DFT results

We ran PBEsol on a single Rh adatom at a close-packed step of Ir(100) and found that its energy at the step's foot relative to the terrace is -0.440 eV.

We ran RPBE on a single Rh adatom at an Ge-substituted B-type step of Rh(111), with every second edge atom replaced by Ge (remark: the adatom is metastable, as it's lower once it enters or rearranges the surface; the added element's arrangement is assumed) and found that its energy at the step's foot relative to the terrace is -0.773 eV.

When a single Rh adatom at a type-A step edge (square microfacet) of Cu(111) is calculated with r2SCAN+rVV10 (remark: the adatom is metastable, as it's lower once it enters or rearranges the surface), the energy at the step's foot relative to the terrace is -1.164 eV.